Relaxed structures from a DFT study of As at the Σ11 (332)[1-10] symmetric tilt grain boundary in bcc Mo

They can include metastable forms and reference structures, such as a clean host or a free molecule. Learned potentials proposed many of the starting structures, and made any amorphous part.

A periodic cell (AsMo151), relaxed in r2SCAN with the first 24 atoms held:
152
Lattice="8.9117 5.225 0 -8.9117 5.225 0 0 0 25.9668" pbc="T T T"
Mo 0 1.098 0.653
Mo -4.456 6.323 0.653
Mo 0 6.323 0.653
Mo 4.456 6.323 0.653
Mo -6.684 4.911 0.96
Mo -2.228 4.911 0.96
Mo 2.228 4.911 0.96
Mo 6.684 4.911 0.96
Mo -4.456 3.46 1.868
Mo 0 3.46 1.868
Mo 4.456 3.46 1.868
Mo 0 8.685 1.868
Mo 0 0.848 24.099
Mo -4.456 6.073 24.099
Mo 0 6.073 24.099
Mo 4.456 6.073 24.099
Mo -2.228 2.299 25.007
Mo 2.228 2.299 25.007
Mo -2.228 7.524 25.007
Mo 2.228 7.524 25.007
Mo -4.456 3.711 25.314
Mo 0 3.711 25.314
Mo 4.456 3.711 25.314
Mo 0 8.936 25.314
Mo -2.228 2.03 2.455
Mo 2.227 2.03 2.451
Mo -2.228 7.255 2.45
Mo 2.227 7.255 2.455
Mo 4.456 5.813 3.148
Mo 0.001 0.589 3.151
Mo -4.456 5.812 3.15
Mo -0.001 5.812 3.151
Mo -6.685 4.405 3.784
Mo -2.227 4.405 3.786
Mo 2.227 4.404 3.787
Mo 6.685 4.405 3.788
Mo -4.455 2.972 4.495
Mo 0.001 2.972 4.493
Mo 4.456 2.973 4.485
Mo -0.001 8.198 4.493
Mo -2.225 1.55 5.142
Mo 2.233 1.552 5.148
Mo -2.228 6.777 5.146
Mo 2.23 6.774 5.143
Mo 0.005 0.123 5.826
Mo -4.456 5.345 5.82
Mo -0.001 5.348 5.827
Mo 4.456 5.341 5.823
Mo -6.683 3.921 6.491
Mo -2.223 3.922 6.492
Mo 2.228 3.919 6.494
Mo -2.224 9.145 6.495
Mo 0.005 2.496 7.167
Mo -4.451 7.721 7.168
Mo 0 7.721 7.165
Mo 4.46 7.714 7.163
Mo 2.229 6.294 7.843
Mo 6.688 6.293 7.841
Mo -6.678 6.292 7.852
Mo -2.231 6.292 7.851
Mo -4.453 4.87 8.473
Mo -0.007 4.873 8.504
Mo 4.46 4.857 8.493
Mo 0.017 10.097 8.505
Mo -2.22 3.433 9.194
Mo 2.231 3.444 9.204
Mo -2.222 8.668 9.204
Mo 2.227 8.658 9.192
Mo 0.001 2.023 9.836
Mo 0.004 7.248 9.836
Mo 4.461 7.234 9.821
Mo -4.453 7.255 9.821
Mo 2.228 5.814 10.53
Mo 6.692 5.813 10.528
Mo -6.655 5.827 10.568
Mo -2.245 5.825 10.567
Mo -4.455 4.347 11.072
Mo 0.008 4.391 11.119
Mo 4.462 4.416 11.129
Mo 0.004 9.615 11.117
Mo -2.213 2.945 12.003
Mo 2.208 2.927 12.027
Mo -2.203 8.155 12.027
Mo 2.219 8.169 11.997
Mo -0.009 1.529 12.343
As -4.448 6.647 12.336
Mo 0.013 6.754 12.343
Mo 4.46 6.776 12.328
Mo -4.458 4.148 13.62
Mo -0.004 4.122 13.64
Mo 4.453 4.106 13.612
Mo 0.003 9.348 13.64
Mo -6.716 5.539 13.949
Mo 2.241 5.524 13.931
Mo 6.672 5.524 13.929
Mo -2.193 5.54 13.951
Mo -4.455 6.97 14.832
Mo 4.457 6.977 14.842
Mo -0.012 1.753 14.863
Mo 0.01 6.979 14.862
Mo -2.236 3.184 15.429
Mo 2.225 3.178 15.419
Mo -2.225 8.405 15.416
Mo 2.237 8.411 15.43
Mo -4.455 4.634 16.133
Mo -0.002 4.632 16.134
Mo 4.456 4.62 16.117
Mo 0.003 9.857 16.134
Mo -6.677 6.04 16.763
Mo -2.235 6.039 16.763
Mo 2.234 6.035 16.762
Mo 6.677 6.035 16.764
Mo 0 2.249 17.474
Mo -4.455 7.481 17.474
Mo 0 7.475 17.474
Mo 4.457 7.468 17.467
Mo -2.23 3.671 18.12
Mo 2.228 3.67 18.122
Mo -2.229 8.895 18.121
Mo 2.229 8.896 18.121
Mo -4.455 5.097 18.801
Mo 0 5.101 18.801
Mo 4.456 5.098 18.798
Mo 0.002 10.326 18.803
Mo -6.684 6.527 19.472
Mo -2.228 6.527 19.472
Mo 2.228 6.525 19.471
Mo 6.684 6.526 19.471
Mo -4.455 2.728 20.145
Mo -0.001 2.729 20.146
Mo 4.455 2.727 20.145
Mo 0 7.954 20.146
Mo -6.684 4.156 20.823
Mo -2.228 4.157 20.823
Mo 2.228 4.157 20.823
Mo 6.684 4.157 20.823
Mo -0.002 0.356 21.473
Mo -4.457 5.581 21.471
Mo -0.001 5.582 21.472
Mo 4.454 5.581 21.472
Mo -2.227 1.788 22.18
Mo 2.228 1.787 22.18
Mo -2.226 7.013 22.18
Mo 2.228 7.012 22.18
Mo -4.456 3.197 22.816
Mo -0.001 3.198 22.817
Mo 4.456 3.197 22.817
Mo -0.001 8.422 22.817
Mo -6.685 4.643 23.511
Mo -2.227 4.644 23.511
Mo 2.228 4.643 23.512
Mo 6.683 4.643 23.513

A periodic cell (AsMo151), relaxed in r2SCAN with the first 24 atoms held:
152
Lattice="8.9117 5.225 0 -8.9117 5.225 0 0 0 25.9668" pbc="T T T"
Mo 0 1.098 0.653
Mo -4.456 6.323 0.653
Mo 0 6.323 0.653
Mo 4.456 6.323 0.653
Mo -6.684 4.911 0.96
Mo -2.228 4.911 0.96
Mo 2.228 4.911 0.96
Mo 6.684 4.911 0.96
Mo -4.456 3.46 1.868
Mo 0 3.46 1.868
Mo 4.456 3.46 1.868
Mo 0 8.685 1.868
Mo 0 0.848 24.099
Mo -4.456 6.073 24.099
Mo 0 6.073 24.099
Mo 4.456 6.073 24.099
Mo -2.228 2.299 25.007
Mo 2.228 2.299 25.007
Mo -2.228 7.524 25.007
Mo 2.228 7.524 25.007
Mo -4.456 3.711 25.314
Mo 0 3.711 25.314
Mo 4.456 3.711 25.314
Mo 0 8.936 25.314
Mo 2.226 2.011 2.449
Mo -2.228 2.013 2.454
Mo -2.229 7.237 2.45
Mo 2.226 7.237 2.452
Mo 4.456 5.793 3.148
Mo 0 0.566 3.153
Mo -4.456 5.792 3.153
Mo -0.001 5.791 3.153
Mo -6.684 4.373 3.787
Mo -2.227 4.374 3.787
Mo 2.23 4.376 3.792
Mo 6.681 4.374 3.791
Mo -4.459 2.934 4.494
Mo 0.002 2.938 4.496
Mo 4.453 2.936 4.492
Mo -0.004 8.163 4.498
Mo -2.223 1.503 5.149
Mo 2.226 1.505 5.147
Mo -2.225 6.731 5.149
Mo 2.224 6.728 5.149
Mo -0.004 0.071 5.823
Mo -4.456 5.29 5.82
Mo 0.001 5.296 5.826
Mo 4.455 5.295 5.823
Mo -2.226 3.867 6.492
Mo 2.228 3.862 6.502
Mo -2.232 9.086 6.503
Mo 2.224 9.092 6.495
Mo -4.457 7.653 7.145
Mo 0.014 2.434 7.175
Mo 4.456 7.647 7.155
Mo -0.014 7.66 7.176
Mo -6.695 6.212 7.849
Mo -2.223 6.212 7.851
Mo 2.221 6.224 7.856
Mo 6.687 6.223 7.857
Mo -4.456 4.777 8.475
Mo -0.002 4.793 8.495
Mo 4.455 4.807 8.454
Mo -0.001 10.019 8.495
Mo -2.221 3.355 9.195
Mo 2.257 3.369 9.237
Mo -2.259 8.592 9.237
Mo 2.219 8.581 9.196
Mo 0 1.931 9.813
Mo -4.46 7.104 9.758
Mo -0.004 7.157 9.815
Mo 4.454 7.187 9.802
Mo -6.693 5.676 10.596
Mo -2.219 5.677 10.598
Mo 2.219 5.689 10.613
Mo 6.692 5.691 10.614
Mo -0.007 4.242 11.035
As 4.458 4.172 10.988
Mo -4.456 4.251 11.011
Mo 0.005 9.467 11.035
Mo 0.005 1.452 12.306
Mo 4.458 6.629 12.256
Mo -4.453 6.694 12.279
Mo 0.005 6.675 12.307
Mo -2.238 2.82 12.516
Mo 2.193 2.839 12.55
Mo 2.256 8.044 12.522
Mo -2.174 8.06 12.547
Mo -4.443 4.243 13.537
Mo 4.467 4.226 13.512
Mo 0 4.237 13.569
Mo 0.022 9.463 13.568
Mo -6.668 5.675 14.069
Mo -2.224 5.673 14.068
Mo 2.229 5.666 14.062
Mo 6.703 5.665 14.058
Mo 0.013 1.886 14.805
Mo -4.446 7.116 14.79
Mo 0.004 7.111 14.805
Mo 4.465 7.098 14.769
Mo -2.228 3.279 15.427
Mo 2.248 3.287 15.432
Mo -2.229 8.512 15.432
Mo 2.246 8.505 15.426
Mo -4.447 4.712 16.122
Mo 0.007 4.718 16.135
Mo 4.464 4.727 16.13
Mo 0.009 9.943 16.134
Mo -6.673 6.126 16.774
Mo -2.224 6.126 16.774
Mo 2.238 6.128 16.773
Mo 6.688 6.128 16.773
Mo 0.007 2.328 17.467
Mo -4.448 7.551 17.462
Mo 0.008 7.553 17.466
Mo 4.463 7.553 17.462
Mo -2.223 3.743 18.126
Mo 2.234 3.745 18.127
Mo -2.223 8.97 18.127
Mo 2.236 8.968 18.126
Mo -4.449 5.166 18.804
Mo 0.005 5.166 18.805
Mo 4.461 5.165 18.799
Mo 0.005 10.391 18.805
Mo -2.225 1.362 19.478
Mo 2.232 1.362 19.477
Mo -2.225 6.587 19.477
Mo 2.232 6.587 19.479
Mo -4.453 2.778 20.142
Mo 0.002 2.778 20.144
Mo 4.459 2.778 20.144
Mo 0.004 8.003 20.144
Mo -6.681 4.202 20.826
Mo -2.226 4.202 20.825
Mo 2.231 4.202 20.825
Mo 6.686 4.203 20.825
Mo 0.001 0.39 21.475
Mo -4.455 5.615 21.474
Mo 0.001 5.615 21.475
Mo 4.457 5.616 21.477
Mo -2.227 1.818 22.18
Mo 2.23 1.817 22.179
Mo -2.225 7.043 22.179
Mo 2.23 7.043 22.18
Mo -4.455 3.218 22.818
Mo 0.001 3.217 22.817
Mo 4.456 3.217 22.817
Mo 0.001 8.443 22.818
Mo -6.684 4.66 23.513
Mo -2.228 4.659 23.512
Mo 2.228 4.659 23.513
Mo 6.684 4.659 23.513

A periodic cell (AsMo151), relaxed in r2SCAN with the first 24 atoms held:
152
Lattice="8.9117 5.225 0 -8.9117 5.225 0 0 0 25.9668" pbc="T T T"
Mo 0 1.098 0.653
Mo -4.456 6.323 0.653
Mo 0 6.323 0.653
Mo 4.456 6.323 0.653
Mo -6.684 4.911 0.96
Mo -2.228 4.911 0.96
Mo 2.228 4.911 0.96
Mo 6.684 4.911 0.96
Mo -4.456 3.46 1.868
Mo 0 3.46 1.868
Mo 4.456 3.46 1.868
Mo 0 8.685 1.868
Mo 0 0.848 24.099
Mo -4.456 6.073 24.099
Mo 0 6.073 24.099
Mo 4.456 6.073 24.099
Mo -2.228 2.299 25.007
Mo 2.228 2.299 25.007
Mo -2.228 7.524 25.007
Mo 2.228 7.524 25.007
Mo -4.456 3.711 25.314
Mo 0 3.711 25.314
Mo 4.456 3.711 25.314
Mo 0 8.936 25.314
Mo -2.228 7.241 2.444
Mo 2.227 7.24 2.449
Mo -2.229 2.015 2.453
Mo 2.226 2.014 2.45
Mo -0.002 0.57 3.152
Mo -4.455 5.795 3.154
Mo -0.003 5.795 3.155
Mo 4.456 5.795 3.153
Mo -6.684 4.378 3.789
Mo -2.228 4.377 3.786
Mo 2.229 4.378 3.788
Mo 6.683 4.375 3.784
Mo -4.459 2.943 4.492
Mo -0.002 2.943 4.493
Mo 4.454 2.942 4.491
Mo -0.001 8.167 4.49
Mo 2.222 1.512 5.146
Mo -2.227 6.737 5.144
Mo 2.233 6.736 5.145
Mo -2.227 1.513 5.152
Mo -0.005 0.081 5.821
Mo -4.455 5.304 5.816
Mo -0.001 5.304 5.816
Mo 4.46 5.307 5.821
Mo -2.23 3.872 6.49
Mo 2.22 3.872 6.502
Mo -2.228 9.095 6.496
Mo 2.233 9.097 6.501
Mo -4.468 7.671 7.143
Mo 0.012 7.671 7.144
Mo 0 2.438 7.166
Mo 4.456 7.663 7.164
Mo -2.23 6.238 7.848
Mo -6.697 6.218 7.851
Mo 2.238 6.219 7.851
Mo 6.682 6.237 7.858
Mo -4.463 4.806 8.462
Mo 0.004 4.806 8.462
Mo 4.453 4.812 8.488
Mo 0.003 10.038 8.49
Mo 2.224 3.349 9.216
Mo -2.23 3.383 9.216
Mo -2.229 8.609 9.175
Mo 2.232 8.576 9.216
Mo 0 1.946 9.821
Mo -4.485 7.173 9.765
Mo 0.023 7.175 9.767
Mo 4.452 7.17 9.821
Mo -6.669 5.659 10.607
Mo 2.214 5.661 10.601
Mo 6.683 5.696 10.599
As -2.226 5.807 10.581
Mo 4.471 4.247 11.021
Mo -4.404 4.264 11.025
Mo -0.048 4.264 11.025
Mo -0.017 9.473 11.02
Mo 0.019 1.441 12.299
Mo -4.376 6.65 12.276
Mo -0.066 6.653 12.279
Mo 4.442 6.665 12.3
Mo 2.25 2.81 12.401
Mo 2.222 8.039 12.413
Mo -2.222 2.773 12.617
Mo -2.22 8.104 12.668
Mo -4.437 4.205 13.576
Mo -0.005 4.208 13.575
Mo 4.455 4.224 13.557
Mo 0.02 9.45 13.556
Mo -6.656 5.655 14.047
Mo 2.216 5.652 14.049
Mo -2.219 5.655 14.128
Mo 6.692 5.678 14.062
Mo 0.023 1.861 14.808
Mo -4.466 7.088 14.794
Mo 0.021 7.088 14.795
Mo 4.446 7.086 14.809
Mo 2.236 3.271 15.425
Mo -2.221 8.497 15.438
Mo 2.233 8.496 15.426
Mo -2.222 3.26 15.45
Mo -4.456 4.698 16.142
Mo 0.012 4.696 16.141
Mo 4.462 4.702 16.129
Mo 0.008 9.927 16.13
Mo -6.677 6.11 16.779
Mo -2.223 6.11 16.765
Mo 2.23 6.109 16.779
Mo 6.689 6.111 16.777
Mo 0.009 2.313 17.469
Mo -4.453 7.54 17.468
Mo 0.008 7.54 17.467
Mo 4.457 7.538 17.47
Mo -2.224 3.727 18.138
Mo 2.234 3.732 18.131
Mo -2.224 8.953 18.134
Mo 2.23 8.957 18.131
Mo -4.449 5.156 18.807
Mo 0.001 5.156 18.808
Mo 4.46 5.153 18.806
Mo 0.003 10.378 18.807
Mo -2.225 1.352 19.481
Mo 2.23 1.35 19.48
Mo -2.225 6.578 19.483
Mo 2.23 6.575 19.48
Mo -4.457 2.768 20.148
Mo 0.004 2.768 20.148
Mo 4.456 2.769 20.148
Mo 0.004 7.994 20.147
Mo -6.682 4.194 20.826
Mo -2.226 4.194 20.83
Mo 2.231 4.194 20.826
Mo 6.686 4.195 20.827
Mo 0 0.383 21.476
Mo -4.456 5.607 21.477
Mo 0.001 5.607 21.478
Mo 4.456 5.608 21.476
Mo -2.226 1.813 22.183
Mo 2.23 1.812 22.183
Mo -2.226 7.038 22.181
Mo 2.229 7.036 22.183
Mo -4.457 3.214 22.819
Mo 0.001 3.213 22.819
Mo 4.456 3.214 22.819
Mo 0 8.439 22.818
Mo -6.684 4.656 23.515
Mo -2.228 4.656 23.515
Mo 2.228 4.655 23.515
Mo 6.683 4.657 23.515

A periodic cell (AsMo151), relaxed in r2SCAN with the first 24 atoms held:
152
Lattice="8.9117 5.225 0 -8.9117 5.225 0 0 0 25.9668" pbc="T T T"
Mo 0 1.098 0.653
Mo -4.456 6.323 0.653
Mo 0 6.323 0.653
Mo 4.456 6.323 0.653
Mo -6.684 4.911 0.96
Mo -2.228 4.911 0.96
Mo 2.228 4.911 0.96
Mo 6.684 4.911 0.96
Mo -4.456 3.46 1.868
Mo 0 3.46 1.868
Mo 4.456 3.46 1.868
Mo 0 8.685 1.868
Mo 0 0.848 24.099
Mo -4.456 6.073 24.099
Mo 0 6.073 24.099
Mo 4.456 6.073 24.099
Mo -2.228 2.299 25.007
Mo 2.228 2.299 25.007
Mo -2.228 7.524 25.007
Mo 2.228 7.524 25.007
Mo -4.456 3.711 25.314
Mo 0 3.711 25.314
Mo 4.456 3.711 25.314
Mo 0 8.936 25.314
Mo -2.229 2.034 2.452
Mo 2.227 2.034 2.453
Mo -2.229 7.257 2.452
Mo 2.227 7.258 2.454
Mo 0.001 0.591 3.148
Mo -4.457 5.815 3.147
Mo 0.002 5.816 3.148
Mo 4.454 5.815 3.147
Mo -6.683 4.408 3.782
Mo -2.228 4.407 3.783
Mo 2.227 4.407 3.782
Mo 6.684 4.408 3.781
Mo -4.455 2.977 4.491
Mo -0.001 2.977 4.49
Mo 4.457 2.978 4.49
Mo -0.003 8.203 4.491
Mo -2.227 1.555 5.136
Mo 2.23 1.557 5.141
Mo -2.227 6.779 5.136
Mo 2.231 6.782 5.142
Mo 0.004 0.129 5.816
Mo -4.458 5.351 5.816
Mo 0.004 5.351 5.818
Mo 4.454 5.354 5.816
Mo -6.679 3.925 6.486
Mo -2.225 3.926 6.491
Mo 2.225 3.927 6.487
Mo 6.685 3.931 6.482
Mo -0.001 2.504 7.163
Mo -4.455 7.728 7.153
Mo 0.006 7.728 7.152
Mo 4.463 7.73 7.164
Mo -6.676 6.301 7.849
Mo -2.227 6.297 7.826
Mo 2.225 6.301 7.849
Mo 6.686 6.296 7.841
Mo -4.458 4.875 8.488
Mo 0.008 4.875 8.49
Mo 4.443 4.884 8.474
Mo 0.02 10.108 8.474
Mo 2.216 3.439 9.198
Mo -2.224 3.454 9.195
Mo -2.224 8.682 9.163
Mo 2.247 8.665 9.199
Mo 0.005 2.045 9.836
Mo -4.462 7.256 9.801
Mo 0.011 7.256 9.8
Mo 4.458 7.269 9.836
Mo -2.225 5.832 10.504
Mo 6.688 5.831 10.506
Mo -6.668 5.814 10.563
Mo 2.219 5.813 10.563
Mo -4.442 4.411 11.123
Mo -0.006 4.41 11.122
Mo 4.426 4.401 11.065
Mo 0.037 9.626 11.066
As -2.224 8.353 11.883
Mo 2.244 2.881 12.039
Mo -2.226 2.961 12.007
Mo 2.217 8.107 12.034
Mo -0.029 1.528 12.337
Mo -4.355 6.795 12.348
Mo -0.093 6.794 12.347
Mo 4.489 6.753 12.336
Mo -4.493 4.121 13.629
Mo 0.038 4.125 13.628
Mo 4.504 4.112 13.628
Mo -0.044 9.337 13.63
Mo -6.7 5.54 13.925
Mo 2.248 5.539 13.927
Mo -2.227 5.451 13.978
Mo 6.685 5.586 14.047
Mo 0.019 1.755 14.857
Mo -4.465 6.957 14.879
Mo 0.008 6.958 14.879
Mo 4.439 6.979 14.858
Mo -2.227 3.2 15.415
Mo 2.246 3.186 15.435
Mo 2.213 8.409 15.435
Mo -2.226 8.395 15.47
Mo -4.466 4.617 16.142
Mo 0.012 4.616 16.142
Mo 4.449 4.618 16.137
Mo 0.008 9.843 16.137
Mo -6.688 6.032 16.776
Mo -2.229 6.026 16.776
Mo 2.231 6.033 16.777
Mo 6.683 6.034 16.773
Mo 0 2.241 17.474
Mo -4.459 7.46 17.487
Mo 0.005 7.46 17.487
Mo 4.459 7.466 17.475
Mo -2.228 3.664 18.128
Mo 2.229 3.664 18.132
Mo -2.228 8.886 18.112
Mo 2.226 8.888 18.132
Mo -4.456 5.092 18.807
Mo 0.001 5.092 18.807
Mo 4.456 5.094 18.809
Mo 0.001 10.319 18.808
Mo -6.686 6.521 19.479
Mo -2.228 6.517 19.484
Mo 2.23 6.521 19.479
Mo 6.684 6.52 19.48
Mo -4.455 2.723 20.151
Mo -0.001 2.723 20.151
Mo 4.459 2.724 20.15
Mo -0.003 7.95 20.151
Mo -6.683 4.152 20.828
Mo -2.228 4.154 20.828
Mo 2.228 4.152 20.828
Mo 6.685 4.152 20.83
Mo 0.001 0.352 21.476
Mo -4.459 5.576 21.478
Mo 0.001 5.576 21.478
Mo 4.454 5.577 21.476
Mo -2.227 1.785 22.182
Mo 2.229 1.784 22.184
Mo -2.228 7.009 22.185
Mo 2.229 7.01 22.185
Mo -4.456 3.195 22.818
Mo -0.001 3.195 22.818
Mo 4.454 3.194 22.82
Mo 0 8.419 22.82
Mo -6.684 4.641 23.518
Mo -2.228 4.641 23.516
Mo 2.228 4.641 23.517
Mo 6.683 4.641 23.513

A periodic cell (AsMo151), relaxed in r2SCAN with the first 24 atoms held:
152
Lattice="8.9117 5.225 0 -8.9117 5.225 0 0 0 25.9668" pbc="T T T"
Mo 0 1.098 0.653
Mo -4.456 6.323 0.653
Mo 0 6.323 0.653
Mo 4.456 6.323 0.653
Mo -6.684 4.911 0.96
Mo -2.228 4.911 0.96
Mo 2.228 4.911 0.96
Mo 6.684 4.911 0.96
Mo -4.456 3.46 1.868
Mo 0 3.46 1.868
Mo 4.456 3.46 1.868
Mo 0 8.685 1.868
Mo 0 0.848 24.099
Mo -4.456 6.073 24.099
Mo 0 6.073 24.099
Mo 4.456 6.073 24.099
Mo -2.228 2.299 25.007
Mo 2.228 2.299 25.007
Mo -2.228 7.524 25.007
Mo 2.228 7.524 25.007
Mo -4.456 3.711 25.314
Mo 0 3.711 25.314
Mo 4.456 3.711 25.314
Mo 0 8.936 25.314
Mo -2.228 2.005 2.449
Mo 2.227 7.229 2.45
Mo 2.227 2.006 2.46
Mo -2.229 7.23 2.458
Mo 0 0.558 3.158
Mo -4.456 5.783 3.154
Mo -0.001 5.783 3.158
Mo 4.455 5.783 3.157
Mo -6.685 4.36 3.791
Mo -2.227 4.359 3.79
Mo 2.223 4.361 3.791
Mo 6.69 4.361 3.792
Mo -4.457 2.918 4.494
Mo -0.002 2.922 4.497
Mo 4.454 2.923 4.487
Mo -0.002 8.148 4.496
Mo 2.228 1.488 5.149
Mo -2.227 6.713 5.15
Mo -2.223 1.489 5.151
Mo 2.226 6.715 5.152
Mo 0.014 0.054 5.841
Mo -4.456 5.271 5.815
Mo -0.015 5.28 5.84
Mo 4.455 5.269 5.814
Mo -2.221 3.837 6.5
Mo 2.221 3.843 6.493
Mo -2.222 9.068 6.495
Mo 2.218 9.062 6.501
Mo -4.455 7.643 7.118
Mo 0.003 2.399 7.172
Mo -0.002 7.625 7.17
Mo 4.458 7.611 7.153
Mo -6.665 6.194 7.898
Mo -2.249 6.192 7.897
Mo 2.221 6.191 7.856
Mo 6.688 6.192 7.856
Mo -4.456 4.711 8.457
Mo 0.012 4.759 8.501
Mo 4.457 4.794 8.469
Mo -0.013 9.985 8.501
Mo -2.219 3.298 9.199
Mo 2.219 3.333 9.222
Mo 2.219 8.522 9.197
Mo -2.222 8.557 9.223
As -4.462 7.031 9.641
Mo -0.015 1.875 9.812
Mo 0.011 7.1 9.812
Mo 4.453 7.092 9.788
Mo -2.207 5.609 10.645
Mo -6.705 5.61 10.651
Mo 2.262 5.614 10.673
Mo 6.652 5.613 10.674
Mo 4.452 4.106 10.922
Mo -4.456 4.181 10.996
Mo 0.007 4.196 11.022
Mo -0.008 9.42 11.021
Mo -4.449 6.728 12.171
Mo 0 1.47 12.309
Mo 0.011 6.694 12.308
Mo 4.459 6.727 12.284
Mo -2.219 2.875 12.553
Mo 2.196 2.874 12.633
Mo -2.182 8.098 12.626
Mo 2.232 8.103 12.557
Mo -4.448 4.33 13.518
Mo 4.464 4.305 13.453
Mo 0 4.288 13.555
Mo 0.018 9.514 13.553
Mo -6.66 5.726 14.08
Mo -2.235 5.724 14.08
Mo 2.24 5.721 14.085
Mo 6.687 5.719 14.085
Mo 0.002 1.923 14.806
Mo 0.011 7.15 14.805
Mo -4.448 7.162 14.757
Mo 4.464 7.157 14.781
Mo -2.23 3.328 15.428
Mo 2.249 3.329 15.424
Mo -2.234 8.555 15.422
Mo 2.244 8.554 15.429
Mo -4.449 4.758 16.122
Mo 0.006 4.752 16.136
Mo 4.463 4.75 16.115
Mo 0.009 9.977 16.136
Mo -6.674 6.166 16.773
Mo -2.227 6.166 16.772
Mo 2.239 6.162 16.778
Mo 6.685 6.162 16.778
Mo 0.006 2.361 17.465
Mo -4.45 7.586 17.455
Mo 0.005 7.586 17.465
Mo 4.462 7.584 17.461
Mo -2.225 3.773 18.127
Mo 2.235 3.773 18.126
Mo -2.226 8.998 18.126
Mo 2.235 8.998 18.127
Mo -4.452 5.192 18.801
Mo 0.003 5.193 18.804
Mo 4.46 5.192 18.799
Mo 0.004 10.418 18.805
Mo -2.226 1.387 19.478
Mo 2.232 1.386 19.478
Mo -2.226 6.611 19.478
Mo 2.231 6.611 19.478
Mo -4.454 2.798 20.142
Mo 0.001 2.798 20.143
Mo 4.458 2.799 20.143
Mo 0.002 8.023 20.143
Mo -6.682 4.22 20.825
Mo -2.226 4.221 20.825
Mo 2.231 4.22 20.824
Mo 6.685 4.22 20.824
Mo 0 0.405 21.475
Mo -4.455 5.63 21.475
Mo 0.001 5.63 21.476
Mo 4.455 5.629 21.476
Mo -2.228 1.83 22.179
Mo 2.228 1.83 22.179
Mo -2.227 7.055 22.179
Mo 2.229 7.055 22.179
Mo -4.456 3.227 22.818
Mo 0.001 3.226 22.818
Mo 4.456 3.226 22.816
Mo 0 8.452 22.818
Mo -6.684 4.666 23.511
Mo -2.229 4.666 23.512
Mo 2.228 4.665 23.513
Mo 6.683 4.665 23.513
